DFT (r2SCAN) run on LaTeI (Pnma) finished: optical dielectric constant calculated with r2SCAN = 6.37
hybrid DFT (HSE06) run on LiAgSc2Se2S2 (R-3m) finished: net spin moment = 0.00 μ_B/atom